{"compound": "tetragonal ordered Sn0.1Si0.9", "space_group": "I-4m2, No. 119", "method": "PBE", "calculated minimum direct band gap [eV]": 0.261}
{"compound": "hexagonal B6N5P", "space_group": "P-6m2, No. 187", "method": "GFN1-xTB (tight binding)", "volume per atom [Å³ per atom]": 10.1}